Computed values

At the PBE0 level, rock-salt silver chloride [Fm-3m, No. 225] shows a formation energy per atom of -0.61 eV per atom. Experimentally, it has a formation enthalpy of -127 kJ/mol (cubic, 298 K).
At the r²SCAN+rVV10 level, InSbCl6 [R3, No. 146] shows a formation energy per atom of -1.23 eV per atom.
According to DFT-PBEsol, tantalum oxyphosphate (TaO(PO4)) [C2/c, No. 15] has a formation energy per atom of -2.64 eV per atom.
At the r²SCAN+rVV10 level, ordered Ge0.875Si0.125 [P-43m, No. 215] shows a formation energy per atom of 0.01 eV per atom.
According to DFT-r2SCAN, Ba2NF [Pmmn, No. 59] has a formation energy per atom of -1.95 eV per atom.
At the r²SCAN+rVV10 level, Li3Sr2I7 [C2/m, No. 12] shows a formation energy per atom of -1.66 eV per atom.
According to r²SCAN+rVV10, Rb2PtTe2 [Immm, No. 71] has a formation energy per atom of -0.94 eV per atom.
According to DFT-r2SCAN, Sc2BeAl [Fm-3m, No. 225] has a formation energy per atom of -0.25 eV per atom.
At the DFT-r2SCAN level, BaMgSbH [P3m1, No. 156] shows a formation energy per atom of -0.91 eV per atom.
At the DFT-r2SCAN level, Sn3O(PO4)F [P3, No. 143] shows a formation energy per atom of -1.80 eV per atom.
According to r²SCAN+rVV10, Bi4Re2O13 [P-1] has a formation energy per atom of -1.58 eV per atom.
According to r²SCAN+rVV10, Na4H(OH)3 [P1, No. 1] has a formation energy per atom of -1.25 eV per atom.
At the DFT-r2SCAN level, ThRuI [P-3m1, No. 164] shows a formation energy per atom of -0.87 eV per atom.
At the DFT-HSE06 level, KClF2 [P4/mmm, No. 123] shows a formation energy per atom of -1.64 eV per atom.
At the DFT-r2SCAN level, Sn4As3 [R-3m, No. 166] shows a formation energy per atom of -0.05 eV per atom.
According to r²SCAN+rVV10, Hg2TiTe4 [I-4] has a formation energy per atom of -0.30 eV per atom.
At the r²SCAN+rVV10 level, SrCaTi2O6 [Pmc21, No. 26] shows a formation energy per atom of -3.51 eV per atom.
According to rev-vdW-DF2, P2TeO7 [P-1, No. 2] has a formation energy per atom of -1.84 eV per atom. Experiment gives P2TeO7 (phase not stated) a formation enthalpy of -1.9961 eV/atom (298 K).
At the DFT-r2SCAN level, Cs2MgF4 [I4/mmm, No. 139] shows a formation energy per atom of -3.34 eV per atom.
According to r²SCAN+rVV10, BaMgBiSb [P4/nmm, No. 129] has a formation energy per atom of -0.90 eV per atom.
According to r²SCAN+rVV10, Fe3Rh2Ga [P-3m1, No. 164] has a formation energy per atom of -0.34 eV per atom.
At the DFT-r2SCAN level, cadmium hydroxyfluoride (Cd(OH)F) [Pmn21, No. 31] shows a formation energy per atom of -1.69 eV per atom.
According to DFT-r2SCAN, MnIr4 [I4/m, No. 87] has a formation energy per atom of -0.19 eV per atom.
At the r²SCAN+rVV10 level, PbSnS2 [Pmc21, No. 26] shows a formation energy per atom of -0.60 eV per atom.
According to HSE06+D3, Hg2HfCl6 [C2/m, No. 12] has a formation energy per atom of -1.41 eV per atom.
At the r²SCAN+rVV10 level, Cs3AgAuI5 [Pnma, No. 62] shows a formation energy per atom of -1.14 eV per atom.
At the DFT-r2SCAN level, Mg2AgAl [I4/mmm, No. 139] shows a formation energy per atom of -0.05 eV per atom.
At the DFT-r2SCAN level, LiGaTeCl2 [Pmn21, No. 31] shows a formation energy per atom of -1.31 eV per atom.
At the DFT-r2SCAN level, samarium vanadate (SmVO4) [I41/amd, No. 141] shows a formation energy per atom of -3.28 eV per atom.
According to r²SCAN+rVV10, γ-palladium(II) chloride has a formation energy per atom of -0.71 eV per atom. Measurements on PdCl2 (phase not stated) find a formation enthalpy of -172 kJ/mol, or -0.594 eV/atom.
At the DFT-PBE level, KAg2As4 [I4/mmm, No. 139] shows a formation energy per atom of -0.06 eV per atom.
At the r²SCAN+rVV10 level, ScGa2O3(OH)3 [Cm, No. 8] shows a formation energy per atom of -2.08 eV per atom.